Calculated properties

crystal & symmetry & case & functional & result \\
\hline
CaCu2Sn & Fm-3m & (100) surface & DFT (r2SCAN) & WF 3.07 eV \\
Au$_3$NbTe$_4$ & #215 & - & HSE06 with spin-orbit coupling & minimum direct gap minus fundamental gap from HSE06 with spin-orbit coupling 0.29 eV; decrease in the HSE06 bandgap on including SOC 0.11 eV \\
Al$_3$FeNbSc & #166 & - & DFT (r2SCAN) & E$_f$ -0.41 eV/atom \\
CdF$_6$PbSr & #164 & - & r2SCAN+rVV10 & bulk modulus 86 GPa \\
Nb$_3$Ni & #223 & - & DFT (r2SCAN) & V/N 16.3 Å3/atom \\
NpNi4As2 & P42/mnm & interstitial C & DFT (r2SCAN) & binding energy for single-C insertion -1.08 eV; lattice volume expansion due to a single carbon interstitial 12.5 Å^3; change in total magnetic moment of the cell on adding one C atom 0.35 Bohr magnetons \\
LiNiSm$_4$ & #216 & (110) slab, non-spin-polarized & DFT (r2SCAN) & γ$_{surf}$ 0.99 J/m2 \\
NaNbS$_6$ & #9 & (13-1) slab & r2SCAN+rVV10 & γ$_{surf}$ 0.28 J/m2 \\
O$_4$TaV & #109 & (100) slab & RPBE & RPBE adsorption energy of H 0.09 eV \\
CuZnNiTeO6 & Ibca & - & hybrid DFT (HSE06) & theoretical E$_g$^dir 3.14 eV \\
Ni11Pt2B12 & C2/m & - & DFT (r2SCAN) & E$_f$ -0.22 eV/atom \\
N$_4$Ti$_3$ & #221 & - & r2SCAN+rVV10 & shear modulus G 162 GPa; E 405 GPa \\
ZrPtSn & F-43m & - & DFT (r2SCAN) & V/N 21.6 Å3/atom \\
CaFe2O4-type Al$_2$MgO$_4$ & - & (001) slab, against: GaN & band alignment (HSE06, as a correction to r2SCAN) & conduction-band discontinuity ΔE$_C$ with respect to GaN (HSE06 hybrid functional) 1.95 eV; HSE06 valence band offset (hole barrier) from GaN 2.04 eV; HSE06 limiting barrier height from GaN at the most stable surface 1.95 eV \\
Ge$_2$Ni$_3$Si & #59 & - & DFT (r2SCAN) & shear modulus G 56 GPa; E 150 GPa \\
Mo$_2$SeTe$_3$ & #194 & - & r2SCAN+rVV10 & shear modulus G 29 GPa; E 71 GPa \\